Computed values

With r2SCAN + T-matrix, we obtain for Zn in an interstitial position (Zn_{i}) in cubic boron arsenide in F-43m, No. 216 (charge state +2) (remark: not checked against measurements) a lowest-lying phonon scattering resonance frequency, phase-shift derived, sharp or broad of 3.9 THz.